DFT results

1. MnCo2Ga3 (P4/mmm), (110) surface, 5.9 Å film: GGA-PBEsol electronic DOS in a window of about ±0.2 eV centered on the Fermi energy 0.795 states/eV per atom, electron spin polarization in an energy window around E<sub>F</sub> -22.47 %, maximum atom-resolved spin moment 3.198 μ_B
2. GaPdRu<sub>2</sub>Sc<sub>4</sub>(11-20) surface (R-3m, #166), 6.8 Å thin film: HSE electronic DOS in a window of about ±0.2 eV centered on the Fermi energy 0.498 states/eV per atom
3. AlY<sub>2</sub>(001) surface (Pnma, #62), 18.7 Å thin film: GGA-PBEsol surface formation energy 1.4 J m⁻²
4. ordered Ta<sub>0.5</sub>Nb<sub>0.5</sub>N (P-62m, #189), neutral vacant nitrogen site, 36-site supercell, all Δμ = 0 relative to the elemental phases: r²SCAN formation enthalpy 5.1 eV
5. scheelite-type calcium tungsten oxide: DFT-LDA calculated widest DOS gap near the Fermi level E<sub>F</sub> 3.971 eV, calculated energy of the lowest unoccupied state relative to the highest occupied state 3.971 eV
6. FeNiTi<sub>4</sub>(010) surface (Cmmm, #65), 14.3 Å thin film: HSE (remark: doubtful) electron work function 4.0 eV
7. NbTa<sub>2</sub>W<sub>5</sub> (Pmm2, #25), neutral vacant tungsten site (site 2 of 3), 32-atom supercell: r²SCAN average outward movement of the atoms coordinating the defect site -0.007 Å, largest displacement of a host atom 0.185 Å
8. Sc<sub>4</sub>Si<sub>3</sub> (I-43d, #220), neutral vacant silicon site, 28-atom supercell: rev-vdW-DF2 electronic DOS in a window of about ±0.4 eV centered on the Fermi energy 0.735 states/eV per atom
9. Ba4PdZn3 (Pmm2), neutral Zn vacancy (site 2 of 3), 32-atom cell: r2SCAN+SOC electronic DOS in a window of about ±0.4 eV centered on the Fermi energy 0.860 states/eV per atom
10. Ag<sub>3</sub>Al<sub>4</sub>AuCu<sub>4</sub>Mn<sub>4</sub> (P-43m, #215): GGA-PBEsol volume per atom 14 Å³ per atom
11. ordered Ta<sub>0.75</sub>Nb<sub>0.25</sub>Co<sub>2</sub>Ga (Pm-3m, #221): BEEF-vdW electronic DOS in a window of about ±0.4 eV centered on the Fermi energy 0.423 states/eV per atom, electron spin polarization in an energy window around E<sub>F</sub> 20.01 %, maximum atom-resolved spin moment 1.007 μ_B
12. Ir2CoGa4 (R-3m), neutral Ir-on-Ga antisite (11-fold site), 28-atom cell: r²SCAN average outward movement of the atoms coordinating the defect site 0.002 Å, largest displacement of a host atom 0.073 Å